[LDA] MoSnSe2Te2 in P3m1, No. 156 (remark: doubtful: it includes the strain energy of another functional's geometry): formation energy = -0.19 eV per atom
[r²SCAN] YGaAl2N4 in P3m1, on the lattice of InGaAl2N4: computed lowest direct bandgap = 3.041 eV
[optB88-vdW] V2TaNbSe8 (vanadium tantalum niobium selenide) in C2/m, No. 12: N(E) within ~0.4 eV of EF = 0.850 states/eV per atom
[GGA-PBE] TiMo2NbO8 in Pmmm: magnetic moment = 0.04 μB per atom
[GGA-PBEsol] PtNi3Ge4 in R3 (remark: doubtful): c-axis length = 7.862 angstrom
[HSE06] ZrSSe, freestanding sheet: computed bandgap = 1.45 eV
[SevenNet-0+D3(BJ) (machine-learned potential)] PbLi2GeTe4 in I-4, No. 82: volume = 32.8 Å3/atom
[MACE-MPA-0 (machine-learned potential)] Nb3CO2 in P-3m1: elastic stiffness coefficient c11 = 272.3 GPa, elastic stiffness coefficient c12 = 175.7 GPa, elastic stiffness coefficient c13 = 179.2 GPa, elastic stiffness coefficient c33 = 243.3 GPa, elastic stiffness coefficient c44 = -92.63 GPa
[GGA-PBEsol] CaF2-type NiSi2, +3.6% shear strain between [001] and [110]: lowest zone-centre optic mode frequency (negative when imaginary) = 295.4 cm⁻¹
[MACE-MPA-0 (machine-learned potential)] YLuAl2O6 in P-3m1, -2.4% biaxial strain in the (0001) plane: lowest zone-centre optic mode frequency (negative when imaginary) = 93.86 cm⁻¹
[GGA-PBEsol] w-BN in P63mc, No. 186: K0 = 386 GPa; vs measured: bulk modulus 400 GPa (wurtzite, 300 K)
[PBE+D3] Pb2CGe in R3m, No. 160, +1.8% shear strain between [0001] and [1-100]: DOS at the Fermi level = 0.238 states/eV per atom, strain energy = 0.574 meV/atom, shear stress σs = 0.387 GPa
[GGA-PBE] BaS (barium sulfide) in Fm-3m, No. 225, on the lattice of PbS (remark: without LO-TO splitting): highest optical phonon frequency at Γ = 201 cm⁻¹; vs measured: unstrained BaS (NaCl type, Fm-3m): zone-centre TO phonon 158 cm⁻¹
[GGA-PBE] Cu-Ag-Sn compound Cu2AgSn2 in P3m1, No. 156: N(E) within ~0.2 eV of EF = 0.337 states/eV per atom
[revTPSS] Nb-Re compound NbRe2 in I4/mmm, No. 139 (remark: doubtful): avg. Fermi velocity vF = 5.952 10⁵ m/s
[GGA-PBEsol] BaCdF4 (barium cadmium fluoride) in R-3m, No. 166: lowest zone-centre optic mode frequency (negative when imaginary) = 51.82 cm⁻¹, average electronic part of the relative permittivity = 2.649